Computed values

LDA gives a sheet of Ge3TeSeS4 (remark: doubtful) an electron affinity of 5.68 eV.